Computed values

With PBEsol, we obtain for Ba₂MnFeO₆ (P4/mmm) (+1% (001) biaxial strain) a N(E) within ~0.2 eV of E_F of 0.306 states/eV per atom, a spin polarization near the Fermi level of 53.22 %, a largest single-site spin moment (m_max) of 2.688 μ_B and an average in-plane stress (tensile positive) of 2.809 GPa.

Calculations on Ti₄O₅ (I4/m) (under 12 GPa pressure) with PW91 yield a N(E) within ~0.2 eV of E_F of 0.417 states/eV per atom.

Calculations on Co₂ZrSi₂ (I4/mmm) (under uniaxial strain of -2.25% in the [110] direction, other dimensions fixed) with PBEsol yield a N(E) within ~0.2 eV of E_F of 0.475 states/eV per atom, a strain energy E_s of 8.334 meV per atom and a uniaxial tensile stress (negative in compression) of -9.386 GPa.

With r2SCAN, we obtain for t-platinum dibismuthide (-1.5% (0001) biaxial strain) a N(E) within ~0.2 eV of E_F of 0.320 states/eV per atom and an average in-plane stress (tensile positive) of -1.578 GPa.

Calculations on a nanosheet of ReSSe with LDA yield a N(E) within ~0.2 eV of E_F of 0.497 states/eV per atom and a mean in-plane stiffness (2D Young's modulus) of 143.5 N/m.

Calculations on TiMoN (Imma) (-1% uniaxial strain parallel to [010]) with PW91 yield a N(E) within ~0.2 eV of E_F of 0.612 states/eV per atom.

With PBEsol, we obtain for BeCo₃O₄ (I4̄2m) (remark: not the ground state; doubtful) a N(E) within ~0.2 eV of E_F of 0.780 states/eV per atom, a spin polarization near the Fermi level of -6.46 % and a largest single-site spin moment (m_max) of 2.076 μ_B.

Calculations on NbAg (Pmma) with r2SCAN yield a N(E) within ~0.2 eV of E_F of 0.594 states/eV per atom and a Fermi-surface average of v_F of 4.656 10⁵ m/s.

With LDA, we obtain for Ge₂BiGaTe₅ (R3m) a N(E) within ~0.2 eV of E_F of 0.312 states/eV per atom.

With RPBE, we obtain for Ti (titanium) (Im3̄m) a N(E) within ~0.2 eV of E_F of 2.158 states/eV per atom and a Fermi-surface average of v_F of 3.101 10⁵ m/s.

In the lab, Co (phase not stated) shows an ordered moment of 1.71 μB (for Co, spin moment, 3d plus 4s, neutron diffraction). With r2SCAN, we obtain for dhcp cobalt a N(E) within ~0.2 eV of E_F of 0.701 states/eV per atom, a Fermi-surface average of v_F of 4.031 10⁵ m/s, a spin polarization near the Fermi level of -64.73 % and a largest single-site spin moment (m_max) of 1.852 μ_B.

Calculations on a sheet of Nb2SeTe3 with LDA yield a N(E) within ~0.2 eV of E_F of 0.916 states/eV per atom.

With PBEsol, we obtain for IrCu₂ (P3̄m1) a N(E) within ~0.2 eV of E_F of 0.664 states/eV per atom and a Fermi-surface average of v_F of 4.475 10⁵ m/s.

Calculations on ZrSSe (P6̄m2) with PBE+D3(BJ) (remark: doubtful) yield a N(E) within ~0.2 eV of E_F of 0.217 states/eV per atom.

Calculations on 1T-TiTe2 (P-3m1) with r2SCAN+rVV10 yield a N(E) within ~0.2 eV of E_F of 0.397 states/eV per atom and a Fermi-surface average of v_F of 4.024 10⁵ m/s.

Calculations on BaCaNb₂O₆ (P4/mmm) with PW91 (remark: doubtful) yield a N(E) within ~0.2 eV of E_F of 0.251 states/eV per atom.